Computed values

With RPBE on rescaled r²SCAN geometries, we obtain for a free-standing [100] NW (diameter 1.65 nm) of MoSi₂ [I4/mmm] (51 atoms per repeat, as Mo17Si34) (remark: functionals differ widely on its moments; its moments gain little, and may vanish with more k-points) a density of states at the Fermi level of 0.423 states/(eV atom).
Calculations on the gas-phase addition OsO4 + Si2H6 → OsO2(SiH3O)2 with PBE0-D3(BJ)//ωB97X-D3(BJ) (remark: not checked against measurements) yield an enthalpy barrier at 298 K with respect to the free reactants on the singlet potential energy surface of 60.8 kJ/mol.